Computed values

CsCl-type PdAl by r2SCAN -> net magnetic moment μ 0.0 μ_B/atom
Ir₂WO₆ (space group P2/c) by B3LYP -> net magnetic moment μ 0.0 μ_B/atom
Ta₃Bi (space group P4/mmm) by r²SCAN+rVV10 -> net magnetic moment μ 0.0 μ_B/atom
CrZrSe₃F (space group P1̄) by r²SCAN+rVV10 (remark: the magnetic order is undecided) -> net magnetic moment μ 0.5 μ_B/atom
Ga₂Sn₂O₅ (space group Ccc2) by r²SCAN+rVV10 -> net magnetic moment μ 0.0 μ_B/atom
NiIrO₄ (space group P4̄2₁m) by r²SCAN+U -> net magnetic moment μ 0.2 μ_B/atom
CuPtS₂ (space group P2₁) by r²SCAN+rVV10 -> net magnetic moment μ 0.0 μ_B/atom
Cu₃RuO₄ (space group P1̄) by r2SCAN (remark: the magnetic order is undecided) -> net magnetic moment μ 0.0 μ_B/atom
Zr₂WSe₇ (space group P2₁/m) by r²SCAN+rVV10 -> net magnetic moment μ 0.0 μ_B/atom
Cu4CrSe5 (space group P-3m1) by r²SCAN+rVV10 (remark: the magnetic order is undecided) -> net magnetic moment μ 0.3 μ_B/atom
AgPtAuO₂ (space group Cmc2₁) by r2SCAN -> net magnetic moment μ 0.0 μ_B/atom
Fe5B12N12Se5 (space group P-1) by r2SCAN -> net magnetic moment μ 0.0 μ_B/atom
KCu₃O₄ (space group C2/m) by r2SCAN -> net magnetic moment μ 0.0 μ_B/atom
TaCo2Zn (space group Fm-3m) by r2SCAN -> net magnetic moment μ 0.0 μ_B/atom
Ag₂RhSiSe₅ (space group C2/m) by HSE06+D3 -> net magnetic moment μ 0.0 μ_B/atom
ZnGa₂SiO₆ (space group Imma) by r2SCAN -> net magnetic moment μ 0.0 μ_B/atom
zinc blende CdS (space group F4̄3m) by r2SCAN -> net magnetic moment μ 0.0 μ_B/atom
BaFe₄O₄(AsO₄)₂ (space group R3m) by r²SCAN+U -> net magnetic moment μ 0.0 μ_B/atom
SiTeO5 (space group C2/c) by r²SCAN+rVV10 -> net magnetic moment μ 0.0 μ_B/atom
LaGa₂P₃ (space group P3m1) by r²SCAN+rVV10 -> net magnetic moment μ 0.0 μ_B/atom
Sr3YTiO6 (space group R-3c) by r²SCANh -> net magnetic moment μ 0.0 μ_B/atom
Rh₂Pd₃Bi₄ (space group Pmmn) by r²SCAN+rVV10 -> net magnetic moment μ 0.0 μ_B/atom
CeCoPN (space group P4/nmm) by r²SCAN+rVV10 -> net magnetic moment μ 0.0 μ_B/atom
Hf₂Zr₂Mn₆InGa (space group P3̄m1) by r2SCAN -> net magnetic moment μ 0.0 μ_B/atom